First-principles data

GGA-PBE predicts that AlOF [Pmmn] has an energy of formation of -3.18 eV per atom.
r2SCAN+rVV10 gives PdSe2I2Br4 [P-1] an energy of formation of -0.18 eV per atom.
r2SCAN+U gives ZnCrF4 [C2/m] an energy of formation of -2.63 eV per atom.
HSEsol predicts that WZnSr2O6 [C2/m] has an energy of formation of -2.60 eV per atom.
r²SCAN predicts that Pt3Rh2SrSi3 [Cmcm] has an energy of formation of -0.86 eV per atom.
r²SCAN gives Cr2Mn2CoO8 [Imm2] an energy of formation of -2.04 eV per atom.
r2SCAN+rVV10 predicts that CsCl [P-6m2] has an energy of formation of -2.30 eV per atom. In the lab, CsCl (CsCl type, Pm-3m) shows a formation enthalpy of -106.3 kcal/mol (298 K).
r2SCAN+U predicts that Al2Fe3CoO8 [P222_1] has an energy of formation of -2.22 eV per atom.
r²SCAN gives WTiBa3O8 [R3m] an energy of formation of -3.08 eV per atom.
r²SCAN gives cubic perovskite AuCsBr3 an energy of formation of -0.99 eV per atom.
r2SCAN+U predicts that RuNi2Li3O6 [C2] has an energy of formation of -1.66 eV per atom.
r²SCAN gives Tl5RhY [P4/mmm] an energy of formation of -0.20 eV per atom.
HSEsol predicts that Ga2NaRbTe4 [C222] has an energy of formation of -0.67 eV per atom.
GGA-PBE gives Cs4Pd2Sn9 [I4] an energy of formation of -0.31 eV per atom.
GGA-PBE gives Cu2Cs10Te2Se5 [Cm] an energy of formation of -0.92 eV per atom.
r²SCAN predicts that AsCl5 [P-43m] has an energy of formation of -0.55 eV per atom.
r²SCAN gives InPd2Nb2 [P4/mbm] an energy of formation of -0.18 eV per atom.
r2SCAN+rVV10 gives V3F7 [C2/c] an energy of formation of -3.16 eV per atom.
r²SCAN gives TaInSrBaO6 [I-4] an energy of formation of -2.96 eV per atom.
r2SCAN+rVV10 predicts that LiCsSiP2 [I-4m2] has an energy of formation of -0.55 eV per atom.
r²SCAN gives La2S3O12 [C222] an energy of formation of -2.28 eV per atom. In experiments on La2S3O12 (C2/c), the formation enthalpy is -3941.3 kJ/mol (298 K).
GGA-PBE predicts that Sc2H [P-3m1] has an energy of formation of -0.31 eV per atom.
r2SCAN+rVV10 gives Ru4La10I5 [Pm] an energy of formation of -0.85 eV per atom.
GGA-PBE gives LaTl2F5 [P6_3/mmc] an energy of formation of -2.89 eV per atom.